A Ga<sub>Al</sub> center in Ti<sub>2</sub>AlN (P6<sub>3</sub>/mmc, #194) was studied in DFT-r2SCAN (remark: not checked against measurements), where its Ga impurity formation energy, referenced to bulk Ga and bulk Al equals -0.10 eV.
An O atom (bonded to 1 In and 3 Zn; 3.14 Å from the defect) at an O vacancy (charge 0; the missing O was bonded to 3 In and 1 Zn; nearest metals Zn at 1.6 Å, In at 2.0 Å, In at 2.0 Å, In at 2.9 Å and In at 3.1 Å) in amorphous In-Zn mixed oxide with a molar In-to-Zn ratio of 1:1 was studied in DFT-r2SCAN (remark: not checked against measurements; a learned potential made the glass; with the core hole its sign may differ), where its initial-state O 1s core-level binding energy shift relative to the O average in the defect-free film equals 0.69 eV and its O 1s binding energy shift in the initial-state approximation, relative to the same atom without the defect equals -0.06 eV.
Within ωB97M-V//r²SCAN+rVV10, the ligand transfer F* + GaCl3 → Cl* + GaFCl2, which hands Cl to a top In atom (originally bonded to 6 F) on InF3(01-12) (1.17 nm² cell) (remark: r2SCAN+rVV10 missed its lab check on barriers; a higher saddle may lie on the way) is found to have a forward activation barrier starting from the adsorbed reactant of 0.75 eV, a transition-state energy vs. reactants at infinite separation of -0.97 eV and an E<sub>a</sub>,rev (from the adsorbed products) of 0.14 eV.
An ordered monolayer of the phosphonic acid C6H6F9O3P (R-PO(OH)2 → RPO3H* + ½ H2, R = 1H,1H,2H,2H-perfluorohexyl) on pristine Au(111) (3.43 molecules/nm², 1 per cell) was studied in r²SCAN+rVV10 on rev-vdW-DF2 geometries (remark: not checked against measurements; without the herringbone reconstruction), where its monolayer formation energy per molecule from the uncoated substrate and the vapor (negative values favorable) equals -1.05 eV and its WF of the uncoated surface equals 5.26 eV.
An F atom (bonded to Si of the surface) of reacted SiF4 (split into F3Si (on N and Si) and F (on Si)) on β-Si<sub>3</sub>N<sub>4</sub> (0001) surface without adsorbates (coverage 0.67 × 10¹⁴ cm⁻²) was studied in PBEsol ΔSCF on r²SCAN+rVV10 geometries (remark: not checked against measurements; the surface is metastable, as it has a lower form; other products may be lower), where its F 1s core-level shift (CLS) from the line of F bound to Si in gas-phase SiF<sub>4</sub> equals -2.71 eV.
Within HSE06 on r²SCAN geometries, a Ga atom (bonded to 4 O; 3.05 Å from the defect) at an O vacancy with one H 4.1 Å away (charge +1; as H on metal; the missing O was bonded to 2 Ga and 1 Zn; the metals nearest to the vacant site are Zn at 2.0 Å, Ga at 2.5 Å, Ga at 3.3 Å, In at 3.6 Å and In at 3.7 Å) in low-density amorphous InGaZnO<sub>4</sub> (4.75 g/cm³) (remark: such values missed their lab check; a learned potential made the glass; includes a lasting rearrangement of the glass) is found to have a ⁷¹Ga quadrupole coupling C_Q (eQV_zz/h) of -10.0 MHz.
a single chromium atom on the (110) face of copper was studied in transition-state theory on RPBE with r²SCAN+rVV10's prefactor (remark: the same calculation in r2SCAN+rVV10 missed its lab check on barriers; only a scale, as the barrier is under 3 kT), where its k<sub>hop</sub> per path along the easiest direction (T = 400 °C) equals 1.2e+11 s⁻¹.
Within HISS, Zn on Hf's site near the interface of amorphous HfO2 on amorphous InGa3Zn2O8 (0.1 Å into the amorphous InGa3Zn2O8 from interface 1, at a site bonded to 6 O) (remark: one site in one model; a metastable level in HSE06; includes a wider rearrangement of the stack; not converged with the cell's size; its depth differs with its charge; the same calculation in HSE06 missed its lab check) is found to have an E(-1/-2) − E<sub>V</sub>, with E<sub>V</sub> of amorphous InGa<sub>3</sub>Zn<sub>2</sub>O<sub>8</sub> of 2.07 eV.
In on Ta's site in amorphous Ta75Si25 (mean over sites) was studied in PBEsol on r²SCAN geometries (remark: not checked against measurements; a learned potential made the glass; only 2 sites gave a value; sites were chosen for an easy hop of the host's atom), where its impurity–vacancy binding energy with a neighboring V_Ta (positive values mean attraction) equals 0.30 eV.
Within r²SCAN+rVV10//rev-vdW-DF2, the reaction H2* → 2 H* on Si-terminated PtSi(011) (axes b < a < c) precovered with 12.7 Pt per nm² (simulation cell of 1.58 nm² in the surface plane) (remark: the same calculation in rev-vdW-DF2 missed its lab check on clean surfaces' barriers; the layer has a lower arrangement that the search missed; the surface itself rearranges; counts from the reactant's rearranged layer; the layer is metastable) is found to have a transition-state level on the energy profile, with the gas-phase reactant as zero of -0.32 eV.
A Re<sub>Bi</sub> center in paraguanajuatite (Bi<sub>2</sub>Se<sub>3</sub>) was studied in r²SCAN+rVV10 with HSE06 band edges (remark: a further charge may be stable; this method missed its lab check), where its lowest thermodynamically stable charge state equals 0.00 e.
An In atom (bonded to 5 O at 2.09 to 2.21 Å) in amorphous In-Ga oxide (In:Ga = 2:1) (defect-free, quenched sample 3) was studied in HSE06 on r²SCAN geometries (remark: such values missed their lab check, which had only other elements; a learned potential made the glass), where its ¹¹⁵In quadrupolar coupling constant C_Q equals 219 MHz.
Within RPBE//rev-vdW-DF2, the reaction AlH(CH<sub>3</sub>)<sub>2</sub>* → AlH(CH<sub>3</sub>)* + CH<sub>3</sub>* on Al/Ni-terminated NiAl(110) precovered with 3.2 CH<sub>2</sub>CHCH<sub>2</sub> per nm² (simulation cell of 0.94 nm² in the surface plane) (remark: this method puts whole depositions too far uphill) is found to have a ΔE<sub>rxn</sub> (species adsorbed separately) of 0.00 eV.
A Ge<sub>Al</sub>-Ga<sub>Al</sub> pair in α-Al<sub>2</sub>O<sub>3</sub> (charge -1, atom: Ga with 6 O at 1.95 to 2.00 Å, part of the defect) was studied in PBEsol ΔSCF on r²SCAN geometries (remark: such values missed their lab check, which had only other elements), where its Ga 2p core-level binding energy shift relative to substitutional Ga on the Al site in charge state 0 equals -0.69 eV.
Within ωB97M-V/SMD//B3LYP-D4 with no outer waters, aqueous [Pt(NH2OH)(OH)(H2O)2]⁺ (square planar, singlet, ligand bound by 1 amine N, protonated at O on N; ligand, in any protonation state: hydroxylamine) is found to have a Pt–ligand Wiberg bond order (amine N donor) of 0.51, a Pt–hydroxido Wiberg BO of 0.54 and a Wiberg index of the platinum–water bond of 0.29.
An In atom (neighbours O at 2.09, 2.17, 2.17, 2.17 and 2.39 Å; H at 1.92 Å; nearest metal Zn at 2.86 Å; 1.92 Å from the defect) at interstitial H (charge -1; as H on metal; nearest metals In at 1.9 Å, In at 2.0 Å, Zn at 2.8 Å, In at 2.9 Å and Zn at 3.1 Å) in amorphous In-Zn mixed oxide with a molar In-to-Zn ratio of 1:2 was studied in LAK on r²SCAN geometries (remark: such values missed their lab check, which had only other elements; a learned potential made the glass; usually not the lowest form at this charge; the sign means little, as η is near 1), where its ¹¹⁵In quadrupolar coupling constant C_Q equals -181 MHz and its electric-field-gradient (EFG) asymmetry η equals 0.90.
Within DFT-r2SCAN, bismuth at the Σ9 (114)[1-10] symmetric tilt grain boundary in bcc molybdenum (solute on the Mo site 1.5 Å away from the interface plane, boundary area of 0.84 nm² per solute atom) (remark: this method missed its lab check) is found to have an E<sub>seg</sub> vs. substitutional solute in bulk Mo (E<sub>seg</sub> < 0: segregation favored) of -0.71 eV.
Within DFT-HSE06, Fe on Ga's site next to interstitial Li in wurtzite GaN (P63mc) (charge 0, spin 2, about Cs symmetry, nucleus: Ga with 4 N at 1.91 to 1.97 Å, 3.19 Å from the atom with the most spin) is found to have a C<sub>Q</sub>(⁶⁹Ga) of -7.61 MHz, an EFG asymmetry (V<sub>xx</sub> − V<sub>yy</sub>)/V<sub>zz</sub> of 0.34, a net unpaired spin inside the atomic Voronoi polyhedron of 0.007 electrons, a site-projected net spin of s character (PAW sphere) of 0.002 electrons, a p contribution to the site's PAW-sphere spin magnetisation of 0.003 electrons and a d contribution to the site's PAW-sphere spin magnetisation of 0.002 electrons.
A Ga atom (neighbours O at 1.83, 1.85, 1.85 and 1.88 Å; nearest metal In at 3.28 Å) in amorphous InGaZnO_x (In/Ga/Zn molar ratio 3/2/1) (defect-free, melt-quenched sample 5) was studied in LAK ΔSCF on r²SCAN geometries (remark: not checked against measurements; a learned potential made the glass), where its ΔBE(Ga 2p) relative to the Ga mean in the defect-free film equals 0.01 eV.
Within BEEF-vdW on rev-vdW-DF2 geometries, an ordered monolayer of the phosphonic acid C12H24F3O3P (R-PO(OH)2 → RPO3H* + ½ H2, R = 12,12,12-trifluorododecyl) on pristine Co(0001) (3.81 molecules/nm², 1 per cell) (remark: this kind of calculation missed its lab check; such changes were mostly too negative) is found to have a work-function modification Δϕ due to the coating of -0.01 eV.
Within r²SCAN+rVV10, Ca,Nb-codoped polar orthorhombic ZrO<sub>2</sub> (Pca2₁) with 3.12% Ca and 6.25% Nb on the cation sites (zero stress, single Zr<sub>29</sub>Nb<sub>2</sub>CaO<sub>64</sub> SQS, homogeneous polarization switching via the tetragonal phase) (remark: not checked against measurements) is found to have an activation barrier for ferroelectric switching of 36.9 meV per formula unit, a ΔE(reversed − initial), same dopant site occupancy of -3.1 meV per formula unit and a spontaneous polarization P<sub>s</sub> (half the switched charge along c) of 53.9 μC/cm2.
Within HSE06 (partly with r²SCAN force constants) + T-matrix and Boltzmann transport, a C<sub>i</sub> center in zinc blende InP (N<sub>defect</sub> = 1e20 cm^-3, charge state +2, free-carrier scattering omitted) (remark: the same calculation in r2SCAN missed its lab check on dopants that give free carriers; the defect's scattering is probably a little low; from a small supercell, whose images affect the defect strongly) is found to have a relative reduction in κ<sub>ph</sub> (300 K) of 76 % and a 300 K thermal resistivity rise due to defects of 45 m K/kW.
Al on the Ni sublattice at the coincidence-matched interface of Si-terminated NiSi<sub>2</sub>(111) and Ti-terminated TiN(111) (area per solute 0.88 nm², supercell with 7:12 surface cells, rotation angle 10.9°, in-plane strains in TiN of -2.8% and -2.8%) was studied in RPBE (remark: the same calculation in r2SCAN missed its lab check; an idealized interface, with no sites tried inside the TiN; the conductor would break within itself first), where its free-surface minus interface segregation energy per solute atom (Rice-Wang, negative = embrittling), with the solute on the NiSi<sub>2</sub> fracture surface equals 0.41 eV.
Within DFT-HSE06, an O atom (bonded to 3 Al at 1.80 to 1.88 Å; 2.7 Å from the defect's centre; 1.4 Å into the amorphous Al2O3 from the interface) at an O vacancy with added 2 F (charge 0; 0.9 Å into the amorphous Al2O3 from the interface) in a stack of amorphous Al2O3 on β-Ga2O3(-201) (remark: one small model of the interface; the glass has partly ordered) is found to have a ground-state IAO charge of O of -0.90 e.